Simulation summary

formula; space group; theory; result
Ca2PdAs2; #12; r2SCAN; "n(Pd 4d) per atom summed over filled states 9.5; barycentre of the filled part of the Pd 4d band referenced to the Fermi energy -3.62 eV; n(As 4s) per atom summed over filled states 1.7; barycentre of the filled part of the As 4s band referenced to the Fermi energy -11.69 eV; n(As 4p) per atom summed over filled states 4.3; barycentre of the filled part of the As 4p band referenced to the Fermi energy -3.62 eV"
Tl2SrUBr8; #2; r²SCAN+U; net magnetization 0.049 T